First-principles data

CoCuB2O5 in P-1
functional: r2SCAN+U
atomic volume: 9.8 Å³/atom

Cr5C2Se in Cmmm
functional: r2SCAN
remark: the magnetic order is undecided
maximum atomic magnetic moment μ_max: 3.52 Bohr magnetons
magnetisation μ0M: 0.31 T
modulus of the electron spin polarization P(EF): 34 %

MnLa2N3 in Immm
functional: r2SCAN
maximum atomic magnetic moment μ_max: 2.93 Bohr magnetons
magnetisation μ0M: 0.00 T
energy by which FM order is favored over the best competing order: -160 meV per magnetic atom

Fe2ZnGeN4 in I-4
functional: r2SCAN
maximum atomic magnetic moment μ_max: 3.39 Bohr magnetons
magnetisation μ0M: 0.00 T
energy by which FM order is favored over the best competing order: -522 meV per magnetic atom